First-principles data

gaseous Mg(iPr-amd)2, name: bis(N,N'-diisopropylacetamidinato)magnesium; G0W0@ωB97X-D3(BJ)//ωB97X-D3(BJ) (remark: not checked against measurements); IE of occupied level 14, numbered from the top with degenerate levels merged: 14.4 eV; IE of occupied level 15, numbered from the top with degenerate levels merged: 15.0 eV; IE of occupied level 16, numbered from the top with degenerate levels merged: 15.7 eV; IE of occupied level 17, numbered from the top with degenerate levels merged: 16.4 eV; IE of occupied level 18, numbered from the top with degenerate levels merged: 17.0 eV; IE of occupied level 19, numbered from the top with degenerate levels merged: 18.5 eV